Calculated properties

r²SCAN predicts that a (0001) slab of Sr3Pt2 (R-3, No. 148) has a work function Φ of 2.46 eV.

r²SCAN gives a (21-30) slab of NiAs-type IrSn (P63/mmc, No. 194) a work function Φ of 4.63 eV.